## La3CoC4 (P-1)
MS-PBEl results
density of states within about 0.4 eV of the Fermi level: 0.321 states/eV per atom

## SnCu4Sb (F-43m), neutral Sn-site vacancy (V_Sn), 24-site supercell, all Δμ = 0 relative to the elemental phases
PBEsol results
defect formation energy: -0.1 eV

## InTi3 (Fm-3m), neutral Ti antisite on the In site (Ti_In), cell size N_atoms = 32
BEEF-vdW results
remark: doubtful
density of states within about 0.4 eV of the Fermi level: 1.365 states/eV per atom
spin polarisation near the Fermi level: -9.80 %
net spin moment of the cell: 17.47 μB
largest spin moment on one atom: 1.221 μB

## ordered In0.5Ga0.5Sb (P3m1)
r2SCAN results
volume: 32 Å³/atom

## (11-20)-oriented CsBr3 surface (R-3m), 9.6 Å thick
HISS+SOC results
remark: doubtful: it includes the strain energy of another functional's geometry
surface energy: 0.1 J/m2

## LiGaPb2O6 (P-31m)
MACE-MPA-0 (machine-learned potential) results
bulk modulus: 130 GPa

## Sc6O3N2 (C2/m)
SevenNet-l3i5 (machine-learned potential) results
bulk modulus: 165 GPa

## KNaC2 (Pnma), Rb substituting for K, 1 in 8
HSE06 results
remark: doubtful: it includes the strain energy of another functional's geometry
substitution energy: 0.1 eV